r2SCAN+rVV10 predicts that Ba1 Na2 Se2 (#36) has a V/N of 28.1 A^3/atom.
r2SCAN+rVV10 gives Ca4 Li1 (#166) a V/N of 39.4 A^3/atom.
r2SCAN+rVV10 gives Au1 Ga2 La1 (#63) a calculated E_gap of 0.00 eV.
r2SCAN+rVV10 gives Au1 Cs1 O2 (#63) a heat of formation of -0.90 eV/atom.
a learned potential, Reuss's bound at 300 K, on a structure that the potential relaxed and DFT didn't gives Cs2 S1 (#225) a MLIP-predicted bulk modulus (Reuss average) at 300 K of 15.5 GPa. As measured, Cs2 S1 (Pnma) has a bulk modulus of 6.7 GPa.
DFT-PBEsol predicts that Co1 Ni5 Sn4 Zr4 (#111) has a max. atomic moment of 1.16 μB, a magnetisation μ_0M of 0.00 T, a magnitude of the spin polarisation of the Fermi-level density of states of 0.0 % and an energy change from FM to the most stable non-FM ordering of -26 meV per magnetic atom.
DFT-r2SCAN predicts that O2 Pb1 Pd2 (#15) (nonmagnetic calculation) has a D_calc of 9.82 g/cc, a cohesive energy per atom of 3.99 eV/atom and an electronic density of states at the Fermi level N(E_F) of 0.10 per eV per atom.
DFT-r2SCAN predicts that Fe2 Mn2 Rb3 S6 (#12) has a net magnetic moment μ of 0.00 μB per atom.